r²SCAN run on tetragonal Ba2NiCuN (space group #123) finished: Drude plasma energy ħΩ_p = 3.37 eV, rms Fermi velocity ⟨v_F²⟩^(1/2) = 4.72 ×10⁵ m/s, product of electrical resistivity ρ and carrier mean free path λ = 21.7 ×10⁻¹⁶ Ω m², minimum unscreened plasma frequency = 2.97 eV, plasma frequency along the direction where it is highest = 4.04 eV, resistivity–mean free path product along the best axis = 14.1 ×10⁻¹⁶ Ω m²
r²SCAN run on tetragonal Hf2MnSi2 (space group #127) finished: Drude plasma energy ħΩ_p = 2.97 eV, rms Fermi velocity ⟨v_F²⟩^(1/2) = 3.61 ×10⁵ m/s, product of electrical resistivity ρ and carrier mean free path λ = 21.1 ×10⁻¹⁶ Ω m², minimum unscreened plasma frequency = 2.53 eV, plasma frequency along the direction where it is highest = 3.17 eV, resistivity–mean free path product along the best axis = 18.8 ×10⁻¹⁶ Ω m²
r²SCAN run on hexagonal CaYGa4 (space group #191) finished: Drude plasma energy ħΩ_p = 3.57 eV, rms Fermi velocity ⟨v_F²⟩^(1/2) = 6.66 ×10⁵ m/s, product of electrical resistivity ρ and carrier mean free path λ = 27.0 ×10⁻¹⁶ Ω m², minimum unscreened plasma frequency = 2.20 eV, plasma frequency along the direction where it is highest = 4.08 eV, resistivity–mean free path product along the best axis = 21.0 ×10⁻¹⁶ Ω m²
r²SCAN run on monoclinic Ni4ZnN (space group #15) finished: Drude plasma energy ħΩ_p = 2.94 eV, rms Fermi velocity ⟨v_F²⟩^(1/2) = 2.44 ×10⁵ m/s, product of electrical resistivity ρ and carrier mean free path λ = 15.0 ×10⁻¹⁶ Ω m², minimum unscreened plasma frequency = 2.47 eV, plasma frequency along the direction where it is highest = 3.47 eV, resistivity–mean free path product along the best axis = 11.0 ×10⁻¹⁶ Ω m²